First-principles data

Pnma SnS(100) on P-3m1 CaZn2P2(0001) by r²SCAN+rVV10 with HSE06 band edges -> band offset VBM(SnS) − VBM(CaZn2P2) -0.598 eV, band offset CBM(SnS) − CBM(CaZn2P2) -0.866 eV
I-42m Ag2ZnSnS4(001) on Ibam SiS2(110), fit 2 by r²SCAN+rVV10 with HSE06 band edges -> band offset VBM(Ag2ZnSnS4) − VBM(SiS2) 2.04 eV, band offset CBM(Ag2ZnSnS4) − CBM(SiS2) -0.510 eV
CuGaS2(101) covered by cubic LaAlO3(110), coincidence cell 2 by r²SCAN+rVV10 with HSE06 band edges -> band offset VBM(LaAlO3) − VBM(CuGaS2) -2.53 eV, band offset CBM(LaAlO3) − CBM(CuGaS2) 0.158 eV
P4/nmm Bi2OS2(001) on Cmcm La3TaO7(100) by r²SCAN+rVV10 with HSE06 band edges -> band offset VBM(Bi2OS2) − VBM(La3TaO7) -0.348 eV, band offset CBM(Bi2OS2) − CBM(La3TaO7) -4.34 eV
Ba3V2O8(01-12) covered by PbZrO3(100) by r²SCAN+rVV10 with HSE06 band edges -> band offset VBM(PbZrO3) − VBM(Ba3V2O8) 1.47 eV, band offset CBM(PbZrO3) − CBM(Ba3V2O8) -0.338 eV
Zn2PN3(100) covered by triclinic HfZrO4(001) [baddeleyite (001)] by r²SCAN+rVV10 with HSE06 band edges -> band offset VBM(HfZrO4) − VBM(Zn2PN3) -1.20 eV, band offset CBM(HfZrO4) − CBM(Zn2PN3) -0.0457 eV
P21/c SrNb2O6(010) on F-43m AlP(110) by r²SCAN+rVV10 with HSE06 band edges -> band offset VBM(SrNb2O6) − VBM(AlP) -2.73 eV, band offset CBM(SrNb2O6) − CBM(AlP) -0.485 eV
I4/mcm Ba3TiS5(001) on C2/m Ga2O3(100) by r²SCAN+rVV10 with HSE06 band edges -> band offset VBM(Ba3TiS5) − VBM(Ga2O3) 3.38 eV, band offset CBM(Ba3TiS5) − CBM(Ga2O3) 1.42 eV
MgTiO3(0001) covered by Ag2BaS2(0001) by r²SCAN+rVV10 with HSE06 band edges -> band offset VBM(Ag2BaS2) − VBM(MgTiO3) 1.53 eV, band offset CBM(Ag2BaS2) − CBM(MgTiO3) -1.75 eV
Fm-3m CeO2(110) on P-43m Cu3NbS4(110) by r²SCAN+rVV10 with HSE06 band edges -> band offset VBM(CeO2) − VBM(Cu3NbS4) -2.07 eV, band offset CBM(CeO2) − CBM(Cu3NbS4) -1.17 eV
P63/mmc K3P(10-10) on I-42d CuGaSe2(103) by r²SCAN+rVV10 with HSE06 band edges -> band offset VBM(K3P) − VBM(CuGaSe2) 0.475 eV, band offset CBM(K3P) − CBM(CuGaSe2) -0.0154 eV
MgSiN2(010) covered by ZnSiN2(010) by r²SCAN+rVV10 with HSE06 band edges -> band offset VBM(ZnSiN2) − VBM(MgSiN2) 0.233 eV, band offset CBM(ZnSiN2) − CBM(MgSiN2) -0.476 eV
InGaAs2(112) [zincblende (110)] covered by SrBiO3(10-1), coincidence cell 4 by r²SCAN+rVV10 with HSE06 band edges -> band offset VBM(SrBiO3) − VBM(InGaAs2) -0.873 eV, band offset CBM(SrBiO3) − CBM(InGaAs2) -0.342 eV
tetragonal BaTiO3(100) covered by GaAs(110), coincidence cell 4 by r²SCAN+rVV10 with HSE06 band edges -> band offset VBM(GaAs) − VBM(BaTiO3) 2.38 eV, band offset CBM(GaAs) − CBM(BaTiO3) 0.400 eV
Ba2ZrO4(001) covered by BiOI(001) by r²SCAN+rVV10 with HSE06 band edges -> band offset VBM(BiOI) − VBM(Ba2ZrO4) -1.16 eV, band offset CBM(BiOI) − CBM(Ba2ZrO4) -3.75 eV
GaSb(111)B covered by Na2Te(111), coincidence cell 2 by r²SCAN+rVV10 with HSE06 band edges -> band offset VBM(Na2Te) − VBM(GaSb) -1.22 eV, band offset CBM(Na2Te) − CBM(GaSb) 0.885 eV
C2/c Nb2O5(100) on Fm-3m NaCl(110) by r²SCAN+rVV10 with HSE06 band edges -> band offset VBM(Nb2O5) − VBM(NaCl) -0.569 eV, band offset CBM(Nb2O5) − CBM(NaCl) -3.15 eV
F-43m ZnSe(110) on Cmcm Sr3Sn2O7(100), fit 2 by r²SCAN+rVV10 with HSE06 band edges -> band offset VBM(ZnSe) − VBM(Sr3Sn2O7) 0.845 eV, band offset CBM(ZnSe) − CBM(Sr3Sn2O7) -0.944 eV
Fm-3m LiF(100) on P-3m1 Ge2As2Te5(0001) by r²SCAN+rVV10 with HSE06 band edges -> band offset VBM(LiF) − VBM(Ge2As2Te5) -4.50 eV, band offset CBM(LiF) − CBM(Ge2As2Te5) 6.89 eV
LaRhO3(110) covered by Nb2O5(100) by r²SCAN+rVV10 with HSE06 band edges -> band offset VBM(Nb2O5) − VBM(LaRhO3) -1.26 eV, band offset CBM(Nb2O5) − CBM(LaRhO3) 0.697 eV
AlP(100) covered by SrN2O6(100) by r²SCAN+rVV10 with HSE06 band edges -> band offset VBM(SrN2O6) − VBM(AlP) -4.09 eV, band offset CBM(SrN2O6) − CBM(AlP) -0.578 eV
CaS(100) covered by LaScO3(001) by r²SCAN+rVV10 with HSE06 band edges -> band offset VBM(LaScO3) − VBM(CaS) -1.26 eV, band offset CBM(LaScO3) − CBM(CaS) 1.18 eV
Cmcm Al2TiO5(010) on Amm2 BaTiO3(010) by r²SCAN+rVV10 with HSE06 band edges -> band offset VBM(Al2TiO5) − VBM(BaTiO3) -0.397 eV, band offset CBM(Al2TiO5) − CBM(BaTiO3) 0.809 eV
AgBr(100) covered by SrIn2P2(0001), coincidence cell 3 by r²SCAN+rVV10 with HSE06 band edges -> band offset VBM(SrIn2P2) − VBM(AgBr) 1.76 eV, band offset CBM(SrIn2P2) − CBM(AgBr) 0.820 eV
CdO(100) covered by Ca4Sb2O(001) by r²SCAN+rVV10 with HSE06 band edges -> band offset VBM(Ca4Sb2O) − VBM(CdO) 1.62 eV, band offset CBM(Ca4Sb2O) − CBM(CdO) 2.10 eV
CuInS2(110) covered by CsO(011) by r²SCAN+rVV10 with HSE06 band edges -> band offset VBM(CsO) − VBM(CuInS2) 0.323 eV, band offset CBM(CsO) − CBM(CuInS2) 2.36 eV
cubic BN(100) covered by CaO2(001) by r²SCAN+rVV10 with HSE06 band edges -> band offset VBM(CaO2) − VBM(BN) 0.217 eV, band offset CBM(CaO2) − CBM(BN) -0.465 eV
InP(110) covered by BaCu2S2(001) by r²SCAN+rVV10 with HSE06 band edges -> band offset VBM(BaCu2S2) − VBM(InP) 0.400 eV, band offset CBM(BaCu2S2) − CBM(InP) 1.05 eV
Li3As(0001) covered by CaWO4(001) by r²SCAN+rVV10 with HSE06 band edges -> band offset VBM(CaWO4) − VBM(Li3As) -4.92 eV, band offset CBM(CaWO4) − CBM(Li3As) -0.420 eV
Ta3N5(001) covered by Nd2O2S(0001) by r²SCAN+rVV10 with HSE06 band edges (remark: 4f levels left out) -> band offset VBM(Nd2O2S) − VBM(Ta3N5) -0.395 eV, band offset CBM(Nd2O2S) − CBM(Ta3N5) 1.26 eV
I4/mcm Ba3SiO5(112) on F-43m ZnS(110) by r²SCAN+rVV10 with HSE06 band edges -> band offset VBM(Ba3SiO5) − VBM(ZnS) 1.68 eV, band offset CBM(Ba3SiO5) − CBM(ZnS) 3.21 eV
Ba2ZnN2(001) covered by Ba3P4(010) by r²SCAN+rVV10 with HSE06 band edges -> band offset VBM(Ba3P4) − VBM(Ba2ZnN2) -0.676 eV, band offset CBM(Ba3P4) − CBM(Ba2ZnN2) -0.789 eV